Computed values

According to DFT (r2SCAN), substitutional Te on the O site in monoclinic HfO2 in No. 14 (O site (3 × Hf, 2.04–2.14 Å), q = +2) has a Bader charge of O (mean over 2 atoms 3.4 Å from the defect's centre) of -1.31 e, a Bader charge of O (one atom 3.5 Å from the defect's centre) of -1.30 e, a Bader charge of O (one atom 3.7 Å from the defect's centre) of -1.35 e and a Bader charge of O (mean over 2 atoms 4.3 Å from the defect's centre) of -1.32 e. According to r2SCAN on r2SCAN+rVV10 geometries, a surface O atom (bonded to 2 H and Al; donating an H bond to O; 0.3 Å below the adsorbate-free surface's top heavy atom) beside reacted SiMe3Cl (split into C3H9Si (on O) and Cl (on Al)) on hydroxylated α-Al2O3(0001), with 5.1 terminal OH and 5.1 bridging OH per nm² (coverage 0.73 per nm²) (remark: other products may be lower) has a Bader charge of O (ground state) of -1.38 e and a Bader charge of O (with the core hole, counting its charge) of -0.85 e. At the DFT (r2SCAN) level, substitutional Ga on the Zr site adjacent to a F interstitial in monoclinic O2Zr in No. 14 (O site (3 × Zr, 2.05–2.16 Å), q = 0) shows a Bader charge of O (one atom 2.0 Å from the defect's centre, the lower in value of 2 sorts there) of -1.35 e, a Bader charge of O (one atom 2.0 Å from the defect's centre, the higher in value of 2 sorts there) of -0.67 e, a Bader charge of Zr (one atom 2.1 Å from the defect's centre) of 2.68 e, a Bader charge of Zr (one atom 2.2 Å from the defect's centre) of 2.69 e, a Bader charge of O (one atom 2.3 Å from the defect's centre) of -1.29 e and a Bader charge of O (one atom 2.7 Å from the defect's centre) of -1.28 e. At the r2SCAN on r2SCAN+rVV10 geometries level, an O atom (in C5HF6O2; bonded to C, and to Y of the surface; one of 2 alike) of reacted hexafluoroacetylacetone (enol) (split into C5HF6O2 (on Y) and H (on O)) on fluorinated bixbyite Y2O3(111), with 3.1 bridging F per nm² (coverage 0.52 per nm²) (remark: other products may be lower; less sure, as electrons probably drifted into a level that the hole pulls down) shows a Bader charge of O (with the core hole, counting its charge) of -0.74 e and an adsorbate's gain of Bader electrons with the core hole (which overstates the charge transfer) of 0.20. At the r2SCAN on r2SCAN+rVV10 geometries level, a surface O atom (bonded to H and Si, and to In of the adsorbate; donating an H bond to O; level with the adsorbate-free surface's top heavy atom) beside intact adsorbed InMe3 on α-quartz SiO2(10-10) (vicinal silanol density 7.6 nm⁻²) (surface concentration Γ = 0.76 nm⁻²) shows a Bader charge of O (ground state) of -1.51 e and a Bader charge of O (with the core hole, counting its charge) of -0.90 e. At the r2SCAN on r2SCAN+rVV10 geometries level, an O atom (bonded to O and 2 Zn of the surface) of adsorbed atomic O on ZnO(0001) (wurtzite, hydroxylated, 5.6 bridging OH/nm²) (surface concentration Γ = 0.92 nm⁻²) (remark: the slab has an unscreened polarization field; a bond of the surface opens; less sure, as electrons probably drifted into a level that the hole pulls down) shows a Bader charge of O (with the core hole, counting its charge) of -0.36 e and an adsorbate's gain of Bader electrons with the core hole (which overstates the charge transfer) of 0.71. At the DFT (r2SCAN) level, substitutional Ge on the La site in hexagonal La2O3 (charge -3, atom: O with 1 Ge at 2.09 Å and 5 La at 2.60 to 2.90 Å, 2.1 Å from the defect) shows a Bader charge of O (ground state) of -1.40 e and a change in the Bader charge of O (from the perfect crystal) of 0.04 e. According to DFT (r2SCAN), F on O's site next to a vacancy of O in cubic Sc2O3 in Ia-3 (charge +1, atom: O with 4 Sc at 2.10 to 2.18 Å and 1 F at 2.71 Å, 2.6 Å from the defect) (remark: leaves out electrons in basins with no nucleus) has a Bader charge of O (ground state) of -1.41 e and a change in the Bader charge of O (from the perfect crystal) of -0.03 e. According to DFT (r2SCAN), substitutional Ti on the In site adjacent to an In monovacancy in cubic In2O3 (net charge -2, on 6-fold In (In–O distance 2.18 Å) and 6-fold In (In–O distances 2.13 to 2.23 Å) sites) has a Bader charge of O (one atom 3.6 Å from the defect's centre) of -1.29 e, a Bader charge of O (mean over 2 atoms 3.9 Å from the defect's centre) of -1.25 e, a Bader charge of In (mean over 2 atoms 4.4 Å from the defect's centre) of 1.93 e and a Bader charge of In (one atom 5.0 Å from the defect's centre) of 1.93 e. At the r2SCAN on r2SCAN+rVV10 geometries level, an O atom (in C2H3O2; bonded to C, and to Ti of the surface) of the adsorbed product of the step OH* + AcOH → OAc* + H2O on anatase TiO2(001) hydroxylated to 4.7 terminal OH groups/nm² (surface concentration Γ = 0.78 nm⁻²) (remark: the real surface's full reconstruction is left out; the product may have lower forms) shows a Bader charge of O (ground state) of -1.20 e, a Bader charge of O (with the core hole, counting its charge) of -0.72 e and an adsorbate's gain of Bader electrons with the core hole (which overstates the charge transfer) of 0.29. According to r2SCAN on r2SCAN+rVV10 geometries, an O atom (in CO; bonded to C; O-C 1.21 Å) of the adsorbed product of the step Co(C5H5)(CO)* → Co(C5H5)* + CO* (earlier: CoCp(CO)2 dissociates at its bond to CO) on bare Al(111) (coverage 0.91 per nm²) (remark: the product may have lower forms) has a Bader charge of O (ground state) of -1.12 e, a Bader charge of O (with the core hole, counting its charge) of -0.76 e and an adsorbate's gain of Bader electrons with the core hole (which overstates the charge transfer) of 1.14. At the DFT (r2SCAN) level, an O atom (bonded to 3 Hf at 2.08 to 2.16 Å and 1 Ti at 2.23 Å; 2.9 Å from the defect's centre; 2.2 Å into the monoclinic HfO2(010) from the electrode's outer plane) at an O vacancy (2.2 Å into the monoclinic HfO2(010) from the electrode's outer plane) in a stack of metal-insulator-metal stack of monoclinic (010) HfO2 with (001) TiN electrodes (remark: one small model of the interface; the stack has a lower, rebuilt form) shows a Bader charge of O (ground state) of -1.38 e and a gain of electrons on the atom with a core hole (in the bands within about 1 eV of the Fermi level) of -0.01. At the DFT (r2SCAN) level, Hf on Ge's site next to a vacancy of O in alpha-quartz GeO2 in P3121 (charge +2, atom: O with 1 Ge at 1.74 Å and 1 Hf at 1.97 Å, 1.9 Å from the defect) shows a Bader charge of O (ground state) of -1.19 e and a change in the Bader charge of O (from the perfect crystal) of 0.07 e. At the r2SCAN on r2SCAN+rVV10 geometries level, an O atom (bonded to C, and to 3 Co of the surface) of intact adsorbed CF3COOH on bare Co(0001) (coverage 1.19 per nm²) shows a Bader charge of O (ground state) of -1.12 e, a Bader charge of O (with the core hole, counting its charge) of -0.74 e, a local spin moment of O (ground state) of 0.12 μB, a local spin moment of O (with the core hole) of 0.04 μB and an adsorbate's gain of Bader electrons with the core hole (which overstates the charge transfer) of 0.67. According to DFT (r2SCAN), substitutional P on the Si site in zircon-type O4SiZr (q = -1) has a Bader charge of O (mean over 2 atoms 3.2 Å from the defect's centre) of -1.46 e, a Bader charge of Zr (one atom 3.4 Å from the defect's centre) of 2.73 e, a Bader charge of O (one atom 3.4 Å from the defect's centre) of -1.49 e, a Bader charge of O (one atom 3.5 Å from the defect's centre) of -1.48 e, a Bader charge of O (mean over 2 atoms 3.6 Å from the defect's centre) of -1.48 e and a Bader charge of O (one atom 3.9 Å from the defect's centre) of -1.49 e. According to DFT (r2SCAN), substitutional Ag on the Ga site in β-Ga2O3 in No. 12 (Ga site (6 × O, 1.94–2.07 Å), q = -2) has a Bader charge of O (one atom 2.2 Å from the defect's centre) of -1.27 e, a Bader charge of O (mean over 2 atoms 2.3 Å from the defect's centre) of -1.27 e, a Bader charge of O (one atom 2.4 Å from the defect's centre) of -1.29 e, a Bader charge of O (mean over 2 atoms 2.5 Å from the defect's centre) of -1.29 e, a Bader charge of Ga (mean over 2 atoms 3.0 Å from the defect's centre) of 1.88 e and a Bader charge of O (one atom 3.0 Å from the defect's centre) of -1.29 e. At the DFT (r2SCAN) level, La on Hf's site next to P on Si's site in HfSiO4 in I41/amd (charge 0, atom: O with 1 P at 1.55 Å and 2 Hf at 2.20 to 2.30 Å, 1.5 Å from the defect) shows a Bader charge of O (ground state) of -1.48 e and a change in the Bader charge of O (from the perfect crystal) of 0.00 e. According to r2SCAN on r2SCAN+rVV10 geometries, an O atom (bonded to C and Si) of intact adsorbed SiPh(OMe)3 on pristine molybdenum (110) substrate (surface concentration Γ = 0.65 nm⁻²) has a Bader charge of O (ground state) of -1.39 e.